Calculations on In4Al2P3As3 (R3) with r2SCAN yield an a of 7.145 angstrom, a c-axis lattice parameter of 20.44 angstrom, a density of 4.580 g/cm^3, an avg. NN distance rNN of 2.497 angstrom and an average nearest-neighbor distance around As (CN = 4) of 2.569 angstrom.
Calculations on In5P2AsSb2 (Cm) with GAM yield a calculated ε(lowest unoccupied) − ε(highest occupied) of 0.000 eV.
Calculations on the (110) surface of CoPt (I41/amd) (9.2 Å film) with MS-PBEl (remark: doubtful: it includes the strain energy of another functional's geometry) yield a surface formation energy of 2.02 J m-2.
Calculations on NaAgTeI6 (R3) with r2SCAN+D3(BJ) yield a volume per atom of 37.1 Å³/atom.
With GAM, we obtain for the (11-20) surface of Ga2AlB2As5 (R3m) (3.7 Å slab) (remark: doubtful: it includes the strain energy of another functional's geometry) a surface formation energy of 0.21 J m-2.
Calculations on the (0 1 0) surface of Y6ZnSe5 (C2/m) (6.1 Å slab) with LDA yield an E_vac − EF of 3.25 eV.
With MACE-MPA-0 (machine-learned potential), we obtain for FePd4Co3Pt (Cm) an E_form of 0.00 eV atom⁻¹.
Calculations on tungsten on the chromium site (W_Cr) (site 1 of 2) in Cr3C2 (chrome carbide) (Cmcm) (1 out of 18) with HSE03+SOC yield a density of states N(E) averaged over approximately EF ± 0.4 eV of 0.544 states/eV per atom.